Simulation summary

Calculations on V3Si2O8 (Cmce, orthorhombic) (start: HSE06) with DFT (HSE06) yield a HSE06 generalized Kohn–Sham gap underlying the G₀W₀ calculation of 1.83 eV.
Calculations on chalcopyrite MgSnAs2 (I-42d, tetragonal) with r²SCANh, of the electrons alone, at long wavelengths yield an optical anisotropy Δn of 0.114 and a n of 3.006.
With r²SCAN, we obtain for LiY2AlO (P4/mmm, tetragonal) (remark: without scattering by electrons; metallic, and in good metals electrons carry most of the heat; the lattice part leaves out scattering by electrons, so may be too high) a κph,a (300 K, r2SCAN BTE) of 11.25 W m-1 K-1, a lattice thermal conductivity along the b axis at 300 K (BTE, r2SCAN) of 11.25 W m-1 K-1, a κL along c at 300 K (r2SCAN-BTE) of 8.34 W m-1 K-1, an average lattice thermal conductivity κL at 300 K without isotope scattering (Boltzmann transport equation, r2SCAN) of 10.33 W m-1 K-1 and a maximum directional lattice thermal conductivity at 300 K from the Boltzmann transport equation with r2SCAN of 11.25 W m-1 K-1.
Calculations on Mg4VO5 (C2/m, monoclinic) (temperature: 300, mass of: V, mass: 24.3) with Boltzmann equation in r²SCAN+U, with V's mass set to 24.3 (remark: without scattering by spins) yield a r2SCAN+U Boltzmann-transport lattice thermal conductivity κ_lat at 300 K, averaged over x, y and z, with the mass of one element artificially changed of 34.26 W m-1 K-1, a largest eigenvalue of the κl tensor at 300 K (Peierls–Boltzmann equation, r2SCAN+U, mass of one species rescaled) of 39.65 W m-1 K-1, a lattice thermal conductivity along the least conductive direction at 300 K (BTE, r2SCAN+U, atomic mass of one element modified) of 28.28 W m-1 K-1, a ratio of highest to lowest directional lattice thermal conductivity at 300 K from the Boltzmann transport equation with r2SCAN+U and a modified atomic mass for one element of 1.40, a directionally averaged lattice thermal conductivity of the isotopically pure crystal at 300 K from the Boltzmann transport equation using r²SCAN+U, with an altered atomic mass for one element of 37.31 W m-1 K-1 and a lattice thermal conductivity along the a axis at 300 K from the Boltzmann transport equation using r²SCAN+U, with the mass of one element altered of 34.06 W m-1 K-1.
With r²SCAN+rVV10, we obtain for Mo9NiSi6 (Cm, monoclinic) a net magnetic moment μ of 0.00 μB per atom.
With a learned potential, quasi-harmonic to first order, on a structure that the potential relaxed and DFT didn't, we obtain for Sc3Rh2Ga9 (Immm, orthorhombic) an axial thermal expansivity (1/c)(dc/dT) at 300 K from an ML potential of 13.5 ×10⁻⁶ K⁻¹.
Calculations on La3Cu2In3 (C2/m, monoclinic) with r²SCAN yield a crystal density of 7.11 g/cm³, an energy relative to competing phases of 37 meV/atom, an E_coh per atom of 3.82 eV/atom and a density of states at the Fermi level of 0.85 per eV per atom.
Calculations on Nb4Ru (R-3m, rhombohedral) with r²SCAN yield a net magnetic moment μ of 0.00 μB per atom.
With optB86b-vdW, we obtain for SiTe (P-3m1, trigonal) a net magnetic moment μ of 0.00 μB per atom.
Calculations on Gd2MoO6 (C2/c) with r²SCAN+U yield a computed Kane energy EP of the lowest direct interband transition of 0.00 eV, a computed blueshift of the optical absorption onset from the electronic band gap of 0.48 eV, a birefringence value (Δn) at λ = 589 nm of 0.133 and a n at 589 nm of 2.37.
With r²SCAN, we obtain for ZrTiCo (Imma, orthorhombic) a shear modulus of 69 GPa and an elastic modulus (E) of 174 GPa.
With HSE, we obtain for TeSe5 (C2, monoclinic) a computed smallest valence-to-conduction band separation at the same k-point of 1.49 eV and a computed fundamental gap including spin–orbit effects of 1.32 eV.
With r²SCAN, we obtain for BaSeF (C2/m, monoclinic) a κph,a (300 K, r2SCAN BTE) of 2.37 W m-1 K-1, a lattice thermal conductivity along the b axis at 300 K (BTE, r2SCAN) of 2.60 W m-1 K-1, a κL along c at 300 K (r2SCAN-BTE) of 1.68 W m-1 K-1, a Λ at κ_cum/κL = 0.5 (r2SCAN phonon BTE, 300 K) of 12.4 nm, an average lattice thermal conductivity κL at 300 K without isotope scattering (Boltzmann transport equation, r2SCAN) of 2.21 W m-1 K-1 and a proportion of heat-carrying phonon scattering due to four-phonon interactions in an r2SCAN BTE calculation at 300 K of 11.4 %.
Calculations on V3MoO6 (R3, rhombohedral) (gap: own, wavelength: 365, period: 100, width: 30, height: 150) with r²SCAN+U, with independent particles yield a real part of the film's complex refractive index at 365 nm of 2.65 and a thin-film extinction coefficient (k) at λ = 365 nm of 0.50.
Calculations on Zn3MnS4 (P3m1, trigonal) with r²SCAN yield a shear modulus of 30 GPa and an elastic modulus (E) of 78 GPa.
Calculations on Sr5In2Bi6 (Pbam, orthorhombic) with r²SCAN, for the best-conducting or the mean polarisation (remark: above a zero of ε1 at 0.45 eV that is too damped to count) yield a lowest plasmon resonance energy (max-conductivity or avg. polarization) of 11.21 eV.
With r²SCAN, we obtain for Sc3AsTe3 (P2_1/m, monoclinic) a K0 of 48 GPa.
Calculations on Ag2PdO2 (Immm, orthorhombic) with r²SCAN yield a crystal density of 8.63 g/cm³, an energy relative to competing phases of 33 meV/atom and an E_coh per atom of 3.42 eV/atom.
With Boltzmann equation in r²SCAN+rVV10, we obtain for KTlBr4 (Pnna, orthorhombic) an average phonon broadening relative to mode frequency at 300 K from the BTE with the r2SCAN functional of 12.89 %.
With r²SCAN+DMFT at 600 K with a fixed double counting, paramagnetic, with an assumed rate for phonons, we obtain for V3Mn3Si2 (R32, rhombohedral) (remark: with mostly assumed scattering) a DMFT-calculated specific electrical resistance at 600 K of 47 uOhm cm and a DMFT Seebeck coefficient at 600 K of -3.3 μV K⁻¹.
Calculations on CaNb2O4 (Pbcm, orthorhombic) with r²SCANh yield a static k value of 11.4.
Calculations on Li2Ti12O25 (P1, triclinic) with HSE (remark: without LO-TO splitting) yield a highest-frequency Γ mode without LO–TO splitting of 972 cm-1.
With r²SCAN, we obtain for Sn3GeO5 (P2_1, monoclinic) a shear modulus of 27 GPa and an elastic modulus (E) of 66 GPa.
With r²SCAN, we obtain for Ca3AlN3 (P2_1/c, monoclinic) a crystal density of 3.09 g/cm³, an energy relative to competing phases of -8 meV/atom and an E_coh per atom of 4.67 eV/atom. In experiments on it, the density is 2.993 g/cm³ (monoclinic, single crystal, calculated from X-ray cell).